First-principles data

bare Cu2O(111), N atom (in H8NSi3; bonded to 3 Si) of reacted trisilylamine (split into H8NSi3 (on Cu and O) and H (on Cu)), coverage 0.81 per nm² by HSE06 ΔSCF on r²SCAN+rVV10 geometries (remark: not checked against measurements; another termination may be more stable; the surface is metastable, as it has a lower form; other products may be lower) -> core-level N 1s binding-energy shift (relative to N bonded to 3 Si in gaseous SiH3(NSi2H6)) -0.53 eV
bare hexagonal La2O3(0001), N atom (bonded to 2 C and Si, and to La of the surface) of intact adsorbed SiMe3(NMe2), coverage 0.83 per nm² by r²SCAN ΔSCF on r²SCAN+rVV10 geometries (remark: not checked against measurements; a little less sure, as it converged slowly) -> core-level N 1s binding-energy shift (relative to N bonded to 2 C and Si in gaseous SiMe3(NMe2)) -0.18 eV, final-state (screening) part of the N 1s shift (relative to N bonded to 2 C and Si in gaseous SiMe3(NMe2)) -1.20 eV
polar-oriented Al$_{0.25}$Ga$_{0.75}$N with SiO$_2$ overlayers, N atom (bonded to 1 H at 1.01 Å, 1 Al at 1.91 Å and 2 Ga at 1.97 Å; bonded to the added H; 6.1 Å into the Al0.25Ga0.75N from the interface at the N face (000-1) of Al0.25Ga0.75N) at interstitial H (charge +1; 5.1 Å into the Al0.25Ga0.75N from the interface at the N face (000-1) of Al0.25Ga0.75N) in a stack by HSE06 ΔSCF (remark: atoms' shifts narrowly missed their lab check; one small model of the interface) -> core-level N 1s binding-energy shift (relative to the mean line inside the Al0.25Ga0.75N without the defect) 1.25 eV
fully strained Al$_{0.25}$Ga$_{0.75}$N on (0001) GaN, N atom (bonded to 4 Ga at 1.89 to 1.99 Å; 3.2 Å from the defect's centre; 1.6 Å into the GaN from the interface at the Ga face (0001) of GaN) at an N vacancy with added H (charge +2; 1.4 Å into the GaN from the interface at the Ga face (0001) of GaN) in a stack by HSE06 ΔSCF (remark: atoms' shifts narrowly missed their lab check; one small model of the interface; the alloy is an ordered stand-in; the passivant doesn't stay bonded at the defect) -> core-level N 1s binding-energy shift (relative to the same atom without the defect) 0.89 eV
clean Si-Co-Si trilayer-terminated CoSi$_2$(111), N atom (bonded to 2 C and Si, and to Si of the surface; one of 2 alike) of intact adsorbed SiH2(NEt2)2, adsorbed at a surface density of 0.91 × 10¹⁴ per cm² by r²SCAN ΔSCF on r²SCAN+rVV10 geometries (remark: not checked against measurements; partly dissociated, with a bond stretched by over 18%; at best metastable, as a reacted form is lower) -> core-level N 1s binding-energy shift (relative to N bonded to 2 C and Si in gaseous SiH2(NEt2)2, after adding the adsorbate-free surface's work function) 0.19 eV
(101) face of alpha-cristobalite SiO$_2$ carrying 4.9 hydroxyls per square nanometre as single silanols, N atom (in C4H12NO3Si; bonded to 2 C and Si; accepting an H bond from O) of the adsorbed product of the step O-SiH2(NEt2)* + O3 → O-SiH(NEt2)(OOOH)* (earlier: SiH2(NEt2)2 binds at O-H and loses NEt2 as HNEt2), adsorbed at a surface density of 0.61 × 10¹⁴ per cm² by r²SCAN ΔSCF on r²SCAN+rVV10 geometries (remark: not checked against measurements; the product may have lower forms) -> core-level N 1s binding-energy shift (relative to N bonded to 2 C and Si in gaseous SiH2(NEt2)2) 0.82 eV, initial-state part of the N 1s shift (relative to N bonded to 2 C and Si in gaseous SiH2(NEt2)2) 1.44 eV, final-state (screening) part of the N 1s shift (relative to N bonded to 2 C and Si in gaseous SiH2(NEt2)2) -0.62 eV
(0001) surface of β-Si$_3$N$_4$ with NH$_2$ and NH coverages of 6.0 and 6.0 nm⁻², N atom (in a molecule with no bond to the surface; bonded to 2 H and C; accepting an H bond from N, donating 2 H bonds to N) of intact adsorbed (3-aminopropyl)triethoxysilane, adsorbed at a surface density of 0.67 × 10¹⁴ per cm² by HSE06 ΔSCF on r²SCAN+rVV10 geometries (remark: not checked against measurements) -> core-level N 1s binding-energy shift (relative to N bonded to 2 H and C in gaseous APTES) -1.99 eV
aluminum nitride (AlN), B$_{Al}$–Mg$_{Al}$, charge -1, atom: N with 1 B at 1.59 Å, 2 Al at 1.89 to 1.90 Å and 1 Mg at 2.07 Å, 1.6 Å from the defect by HSE06 ΔSCF on r²SCAN geometries (remark: such values missed their lab check) -> core-level N 1s binding-energy shift (relative to the perfect crystal) -0.79 eV
Cu(111) (clean surface), N atom (in C2H5N; bonded to 2 C, and to Cu of the surface) of the adsorbed product of the step NMe2* → MeN=CH2* + H* (earlier: NMe2 is adsorbed alone), adsorbed at a surface density of 1.14 × 10¹⁴ per cm² by RPBE ΔSCF on r²SCAN+rVV10 geometries (remark: not checked against measurements; the product may have lower forms) -> core-level N 1s binding-energy shift (relative to N bonded to H and 2 C in gaseous HNMe2, after adding the adsorbate-free surface's work function) -1.23 eV
bare Al(111), N atom (in N2, which has no bond to the surface; bonded to N; one of 2 alike) of reacted N2O (split into N2 (with no bond to the surface) and O (on Al)), coverage 0.91 per nm² by r²SCAN ΔSCF on r²SCAN+rVV10 geometries (remark: not checked against measurements; other products may be lower; a charge-transfer final state, so the main line may lie higher) -> core-level N 1s binding-energy shift (relative to N bonded to N in gaseous N2O, after adding the adsorbate-free surface's work function) -3.82 eV, final-state (screening) part of the N 1s shift (relative to N bonded to N in gaseous N2O, after adding the adsorbate-free surface's work function) -4.09 eV
monoclinic HfO$_2$, N$_{O}$–Cu$_{i}$, charge 0, on the O site with 4 Hf at 2.14 to 2.25 Å, atom: N with 1 Cu at 1.92 Å and 4 Hf at 2.16 to 2.27 Å, part of the defect by PBEsol ΔSCF on r²SCAN geometries (remark: such values missed their lab check) -> core-level N 1s binding-energy shift (relative to N on O's site at charge -1) 0.87 eV
1 ML H(fcc)/Ru(0001), N atom (in C16H41HfN4, which has no bond to the surface; bonded to H, 2 C and Hf) of reacted Hf(NEt2)4 (turned into C16H41HfN4 (with H from the slab, with no bond to the surface)), adsorbed at a surface density of 0.63 × 10¹⁴ per cm² by r²SCAN ΔSCF on r²SCAN+rVV10 geometries (remark: not checked against measurements; other products may be lower; the hole is probably overscreened in this small cell) -> core-level N 1s binding-energy shift (relative to N bonded to 2 C and Hf in gaseous Hf(NEt2)4, after adding the adsorbate-free surface's work function) 3.26 eV, final-state (screening) part of the N 1s shift (relative to N bonded to 2 C and Hf in gaseous Hf(NEt2)4, after adding the adsorbate-free surface's work function) -0.96 eV
SiO$_2$/Si$_3$N$_4$ stack (structure 2), N atom (bonded to 3 Si at 1.73 to 1.77 Å; 3.2 Å from the defect's centre; 5.2 Å into the amorphous Si3N4 from the other interface) at a Si dangling bond (backed by three N) (charge -1; 5.4 Å into the amorphous Si3N4 from the interface) in a stack by HSE06 ΔSCF (remark: atoms' shifts narrowly missed their lab check; one small model of the interface; the defect has rebonded away from its first site) -> core-level N 1s binding-energy shift (relative to the same atom without the defect) -0.22 eV
clean NiSi(010) (Pnma setting, b the shortest axis), N atom (in C8H24N4Ta; bonded to 2 C and Ta; one of 2 alike) of reacted Ta(NMe2)5 (split into C8H24N4Ta (on Ni and Si) and C2H6N (on Ni and Si)), adsorbed at a surface density of 0.44 × 10¹⁴ per cm² by r²SCAN ΔSCF on r²SCAN+rVV10 geometries (remark: not checked against measurements; the thin slab distorts; the surface is metastable, as it has a lower form; other products may be lower; a charge-transfer final state, so the main line may lie higher) -> core-level N 1s binding-energy shift (relative to N bonded to 2 C and Ta in gaseous Ta(NMe2)5, a mean over 5 such atoms, after adding the adsorbate-free surface's work function) 0.36 eV, final-state (screening) part of the N 1s shift (relative to N bonded to 2 C and Ta in gaseous Ta(NMe2)5, a mean over 5 such atoms, after adding the adsorbate-free surface's work function) -1.68 eV
polar-oriented GaN with Si$_3$N$_4$ overlayers, N atom (bonded to 2 Si at 1.72 to 1.77 Å and 1 Ga at 1.97 Å; 0.0 Å from the defect's centre; 1.3 Å into the amorphous Si3N4 from the interface at the Ga face (0001) of GaN) at an N dangling bond (backed by two Si and one Ga) (charge -1; 1.3 Å into the amorphous Si3N4 from the interface at the Ga face (0001) of GaN) in a stack by PBEsol ΔSCF on HSE06 geometries (remark: atoms' shifts narrowly missed their lab check; one small model of the interface; includes this model's interface dipole) -> core-level N 1s binding-energy shift (relative to the mean line inside the GaN without the defect) -0.68 eV, initial-state part of the N 1s shift (relative to the mean line inside the GaN without the defect) -1.12 eV, final-state (screening) part of the N 1s shift (relative to the mean line inside the GaN without the defect) 0.44 eV
clean (110) surface of GaAs, N atom (in N2, which has no bond to the surface; bonded to N; one of 2 alike) of reacted N2O (split into N2 (with no bond to the surface) and O (on Ga)), adsorbed at a surface density of 0.74 × 10¹⁴ per cm² by HSE06 ΔSCF on r²SCAN+rVV10 geometries (remark: not checked against measurements; other products may be lower; less sure, as electrons probably drifted into a level that the hole pulls down; a charge-transfer final state, so the main line may lie higher) -> core-level N 1s binding-energy shift (relative to N bonded to N in gaseous N2O) -2.01 eV
gallium nitride (GaN), Mg$_{Ga}$–Li$_{i}$, charge 0, atom: N with 1 Li at 1.94 Å, 3 Ga at 1.94 to 1.95 Å and 1 Mg at 2.11 Å, 1.9 Å from the defect by PBEsol ΔSCF on r²SCAN geometries (remark: such values missed their lab check) -> core-level N 1s binding-energy shift (relative to the perfect crystal) -0.34 eV
Si(001)–Si$_4$O$_5$N$_2$ interface, N atom (bonded to 3 Si at 1.74 to 1.87 Å; 2.6 Å from the defect's centre; 1.9 Å into the amorphous Si4O5N2 from the interface) at a Si dangling bond (backed by three Si, a centre of the Pb family) with added OH (charge 0; 0.7 Å into the Si from the interface) in a stack by HSE06 ΔSCF (remark: atoms' shifts narrowly missed their lab check; one small model of the interface) -> core-level N 1s binding-energy shift (relative to the same atom without the defect) 0.20 eV
TiN(001)/m-HfO$_2$(010)/TiN(001) stack, N atom (bonded to 6 Ti at 2.08 to 2.23 Å; 3.0 Å from the defect's centre; 2.1 Å into the electrode from the electrode's other outer plane) at O on N's site (4.2 Å into the electrode from the electrode's outer plane) in a stack by LAK ΔSCF on r²SCAN geometries (remark: atoms' shifts narrowly missed their lab check; one small model of the interface; the stack has a lower, rebuilt form) -> core-level N 1s binding-energy shift (relative to the same atom without the defect) 0.10 eV
clean (100) surface of TiN, N atom (in C6H14N; bonded to 2 C, and to Ti of the surface) of the adsorbed product of the step SiH3(NiPr2) → SiH3* + NiPr2*, adsorbed at a surface density of 0.86 × 10¹⁴ per cm² by RPBE ΔSCF on r²SCAN+rVV10 geometries (remark: not checked against measurements; the product may have lower forms) -> core-level N 1s binding-energy shift (relative to N bonded to 2 C and Si in gaseous SiH3(NiPr2), after adding the adsorbate-free surface's work function) -3.35 eV
Mo(110) (clean surface), N atom (bonded to 2 C and W, and to Mo of the surface) of intact adsorbed W(NtBu)2(NMe2)2, adsorbed at a surface density of 0.65 × 10¹⁴ per cm² by r²SCAN ΔSCF on r²SCAN+rVV10 geometries (remark: not checked against measurements; partly dissociated, with a bond stretched by over 18%; at best metastable, as a reacted form is lower) -> core-level N 1s binding-energy shift (relative to N bonded to 2 C and W in gaseous W(NtBu)2(NMe2)2, after adding the adsorbate-free surface's work function) -0.55 eV, initial-state part of the N 1s shift (relative to N bonded to 2 C and W in gaseous W(NtBu)2(NMe2)2, after adding the adsorbate-free surface's work function) 1.55 eV, final-state (screening) part of the N 1s shift (relative to N bonded to 2 C and W in gaseous W(NtBu)2(NMe2)2, after adding the adsorbate-free surface's work function) -2.10 eV
h-BN (P63/mmc), Al on B's site next to O on N's site, at the measured lattice, charge +1, atom: N with 2 B at 1.40 to 1.42 Å and 1 Al at 1.74 Å, 1.7 Å from the defect by PBEsol ΔSCF on r²SCAN geometries (remark: such values missed their lab check) -> core-level N 1s binding-energy shift (relative to the perfect crystal) -0.25 eV
m-phase ZrO$_2$(010) film between TiN(001) contacts with 5.5 added oxygen atoms per square nanometer, N atom (bonded to 4 Ti at 1.99 to 2.19 Å; 3.6 Å from the defect's centre; in the electrode's outer plane) at interstitial O (2.5 Å into the monoclinic ZrO2(010) from the electrode's outer plane) in a stack by r²SCAN ΔSCF (remark: atoms' shifts narrowly missed their lab check; one small model of the interface; includes a wider rearrangement of the stack; atoms move off their sites) -> core-level N 1s binding-energy shift (relative to the same atom without the defect) -0.49 eV
hydroxylated monoclinic ZrO$_2$(-111) surface (4.5 bridging OH/nm²), N atom (bonded to 2 C and Sn; one of 2 alike) of intact adsorbed Sn(NMe2)4, adsorbed at a surface density of 0.75 × 10¹⁴ per cm² by HSE06 ΔSCF on r²SCAN+rVV10 geometries (remark: not checked against measurements; a bond of the surface opens) -> core-level N 1s binding-energy shift (relative to N bonded to 2 C and Sn in gaseous Sn(NMe2)4) -1.32 eV
indium phosphide (InP), N$_{P}$–H$_{i}$, charge +1, atom: N with 1 H at 1.03 Å and 3 In at 2.25 Å, part of the defect by r²SCAN ΔSCF (remark: such values missed their lab check; one k-point can split like atoms by about 0.3 eV) -> core-level N 1s binding-energy shift (relative to N on P's site at charge 0) 0.93 eV, initial-state part of the N 1s shift (relative to N on P's site at charge 0) 0.31 eV, final-state (screening) part of the N 1s shift (relative to N on P's site at charge 0) 0.62 eV
W(110), with half a layer of O in threefold hollows (2×1), N atom (in C2H6N; bonded to 2 C, and to 2 W of the surface) of the adsorbed product of the step Ti(NMe2)4 → Ti(NMe2)3* + NMe2*, coverage 0.88 per nm² by r²SCAN ΔSCF on r²SCAN+rVV10 geometries (remark: not checked against measurements; the product may have lower forms) -> core-level N 1s binding-energy shift (relative to N bonded to 2 C and Ti in gaseous Ti(NMe2)4, after adding the adsorbate-free surface's work function) 0.70 eV, initial-state part of the N 1s shift (relative to N bonded to 2 C and Ti in gaseous Ti(NMe2)4, after adding the adsorbate-free surface's work function) 2.79 eV, final-state (screening) part of the N 1s shift (relative to N bonded to 2 C and Ti in gaseous Ti(NMe2)4, after adding the adsorbate-free surface's work function) -2.09 eV
hydroxylated wurtzite ZnO(10-10) slab with surface densities of 3.0 terminal OH, 3.0 bridging OH and 3.0 H$_2$O per nm², N atom (in C8H24N4Ta; bonded to 2 C and Ta; one of 4 alike) of the adsorbed product of the step O-H* + Ta(NMe2)5 → O-Ta(NMe2)4* + HNMe2, adsorbed at a surface density of 0.75 × 10¹⁴ per cm² by HSE06 ΔSCF on r²SCAN+rVV10 geometries (remark: not checked against measurements; the product may have lower forms) -> core-level N 1s binding-energy shift (relative to N bonded to 2 C and Ta in gaseous Ta(NMe2)5, a mean over 5 such atoms) -0.63 eV
bare Si(100), with buckled dimers (p(2×2)), N atom (bonded to 2 C and Ta; one of 3 alike) of intact adsorbed Ta(NMe2)5, coverage 0.85 per nm² by HSE06 ΔSCF on r²SCAN+rVV10 geometries (remark: not checked against measurements; partly dissociated, with a bond stretched by over 18%; at best metastable, as a reacted form is lower; less sure, as electrons probably drifted into a level that the hole pulls down) -> core-level N 1s binding-energy shift (relative to N bonded to 2 C and Ta in gaseous Ta(NMe2)5, a mean over 5 such atoms) 2.02 eV